Simulation summary

| Crystal | System | Method | Remark | QCC C_Q for Zn-67 [MHz] |
|---|---|---|---|---|
| InGaZnO4 (amorphous, low density, 5.53 g/cm³) | Zn atom (bonded to 4 O; 3.84 Å from the defect) at interstitial H (charge -1; as H on metal; nearest metals Ga at 1.7 Å, Zn at 1.8 Å, Zn at 2.1 Å, Zn at 3.3 Å and Ga at 3.7 Å) | HSE06 on r²SCAN geometries | such values missed their lab check; a learned potential made the glass; usually not the lowest form at this charge; includes a lasting rearrangement of the glass | -27.8 |